Calculated properties

| Formula | Case | Method | Remark | Hirshfeld partial charge on boron [e] | Spin population (Hirshfeld) of the boron atom |
|---|---|---|---|---|---|
| gaseous BMe2(CH2Ph)⁻ | doublet, rearranged, anion of: (benzyl)dimethylborane | ωB97X-D3(BJ) | the ion is at best metastable | 0.04 | 0.14 |